At the hybrid DFT (HSE06) level, LaFe2SbO6 [Cmc21] shows a mean altermagnetic splitting in HSE06 of 0.023 eV.
According to a test of r²SCAN+U's magnetic order (no splitting calculated), NiTeO$_4$ [P2$_1$/c] has a mean altermagnetic splitting in HSE06 of 0.000 eV.
According to a test of r²SCAN's magnetic order (no splitting calculated), CuHgO$_2$ [P2$_1$/c] has a mean altermagnetic splitting in HSE06 of 0.000 eV.
At the hybrid DFT (HSE06) level, CuMoO$_4$ [Pnma] shows a mean altermagnetic splitting in HSE06 of 0.016 eV.
At the a study of an altermagnet's splitting in HSE06 (with r²SCAN+U+rVV10's k-mesh correction) level, orthorhombic KFeBr3 [No. 62] (remark: from a coarse k-mesh) shows a mean altermagnetic splitting in HSE06 of 0.005 eV.
According to a test of r²SCAN+U's magnetic order (no splitting calculated), CaCrO$_3$ [P4/mbm] has a mean altermagnetic splitting in HSE06 of 0.000 eV.
At the hybrid DFT (HSE06) level, Fe$_3$VS$_4$ [P6$_3$mc] shows a mean altermagnetic splitting in HSE06 of 0.016 eV.
At the hybrid DFT (HSE06) level, CoFe3V2O10 [C2] shows a mean altermagnetic splitting in HSE06 of 0.246 eV.
According to hybrid DFT (HSE06), Sr$_2$ON$_2$ [I4$_1$/amd] has a mean altermagnetic splitting in HSE06 of 0.093 eV.
According to a test of r²SCAN+U's magnetic order (no splitting calculated), V$_3$BrF$_7$ [P4$_2$/mmc] (remark: not an altermagnet) has a mean altermagnetic splitting in HSE06 of 0.000 eV.
According to a study of an altermagnet's splitting in HSE06 (with r²SCAN+U's k-mesh correction), Mn$_2$O(PO$_4$) [C2/c] (remark: from a coarse k-mesh) has a mean altermagnetic splitting in HSE06 of 0.068 eV.
At the a test of r²SCAN's magnetic order (no splitting calculated) level, AgOF [P$\bar{1}$] (remark: not an altermagnet) shows a mean altermagnetic splitting in HSE06 of 0.000 eV.
According to a test of r²SCAN's magnetic order (no splitting calculated), Cu$_2$HgO$_3$ [C2/c] has a mean altermagnetic splitting in HSE06 of 0.000 eV.
At the a test of r²SCAN+U's magnetic order (no splitting calculated) level, LuTiO$_3$ [Cc] (remark: not an altermagnet) shows a mean altermagnetic splitting in HSE06 of 0.000 eV.
According to a study of an altermagnet's splitting in HSE06 (with r²SCAN's k-mesh correction), Ba$_2$Sm$_2$Mn$_4$O$_{11}$ [Ibam] (remark: from a coarse k-mesh) has a mean altermagnetic splitting in HSE06 of 0.004 eV.
According to a study of an altermagnet's splitting in HSE06 (with r²SCAN+rVV10's k-mesh correction), Mn$_9$Te$_2$Cl$_{16}$ [Pnnm] (remark: from a coarse k-mesh) has a mean altermagnetic splitting in HSE06 of 0.110 eV.
At the a test of r²SCAN+U's magnetic order (no splitting calculated) level, V$_4$Si$_4$O$_{13}$ [P$\bar{1}$] (remark: not an altermagnet) shows a mean altermagnetic splitting in HSE06 of 0.000 eV.
At the a test of r²SCAN+U's magnetic order (no splitting calculated) level, CeVF$_6$ [C2/m] (remark: not an altermagnet) shows a mean altermagnetic splitting in HSE06 of 0.000 eV.
At the a test of r²SCAN+U's magnetic order (no splitting calculated) level, MnO [P4$_2$/mnm] (remark: not an altermagnet) shows a mean altermagnetic splitting in HSE06 of 0.000 eV.
At the a study of an altermagnet's splitting in HSE06 (with r²SCAN's k-mesh correction) level, ZnMnO$_2$ [I$\bar{4}$2d] (remark: from a coarse k-mesh) shows a mean altermagnetic splitting in HSE06 of 0.016 eV.
According to a test of r²SCAN+U's magnetic order (no splitting calculated), NiFeHTeO$_6$ [P1] (remark: not an altermagnet) has a mean altermagnetic splitting in HSE06 of 0.000 eV.
According to hybrid DFT (HSE06), ScOsO$_4$ [I4$_1$md] has a mean altermagnetic splitting in HSE06 of 0.166 eV.
According to hybrid DFT (HSE06), TaMoO4 [I41md] has a mean altermagnetic splitting in HSE06 of 0.102 eV.
According to a study of an altermagnet's splitting in HSE06 (with r²SCAN+U's k-mesh correction), Cu$_2$O(SO$_4$) [Fddd] (remark: from a coarse k-mesh) has a mean altermagnetic splitting in HSE06 of 0.077 eV.
According to a study of an altermagnet's splitting in HSE06 (with r²SCAN's k-mesh correction), V$_3$O$_4$ [I4$_1$/amd] (remark: from a coarse k-mesh) has a mean altermagnetic splitting in HSE06 of 0.062 eV.
According to hybrid DFT (HSE06), Co$_2$Fe$_6$VO$_8$(PO$_4$)$_3$ [C2] has a mean altermagnetic splitting in HSE06 of 0.249 eV.
At the hybrid DFT (HSE06) level, rhombohedral perovskite LaCuO$_3$ shows a mean altermagnetic splitting in HSE06 of 0.039 eV.
According to hybrid DFT (HSE06), SrNdCrRuO$_6$ [P2$_1$] has a mean altermagnetic splitting in HSE06 of 0.024 eV.
According to a test of r²SCAN+U's magnetic order (no splitting calculated), Ti$_3$O$_5$ [Cmc2$_1$] (remark: not an altermagnet) has a mean altermagnetic splitting in HSE06 of 0.000 eV.
According to a study of an altermagnet's splitting in HSE06 (with r²SCAN's k-mesh correction), CuHgFeS3 [C2] (remark: from a coarse k-mesh) has a mean altermagnetic splitting in HSE06 of 0.036 eV.
According to hybrid DFT (HSE06), LiMnMoO$_4$F [C2/c] has a mean altermagnetic splitting in HSE06 of 0.110 eV.
At the hybrid DFT (HSE06) level, Li3YMn2Zr2N6 [Cm] shows a mean altermagnetic splitting in HSE06 of 0.095 eV.